First-principles data

* B1 hafnium nitride(001) slab, 18.0 Å thick: r2SCAN density of electronic states g(E) within roughly 0.2 eV on either side of the Fermi level 0.284 states/eV per atom
* NiCu$_{2}$ (Immm, #71): PBE (remark: doubtful) density of electronic states g(E) within roughly 0.2 eV on either side of the Fermi level 0.552 states/eV per atom
* CuO (P42/mmc), (101) surface, 7.7 Å film: PBE+U density of electronic states g(E) within roughly 0.2 eV on either side of the Fermi level 0.632 states/eV per atom
* W$_{2}$Mo$_{5}$(100) slab (C2/m, #12), 9.4 Å thick: LDA density of electronic states g(E) within roughly 0.2 eV on either side of the Fermi level 0.920 states/eV per atom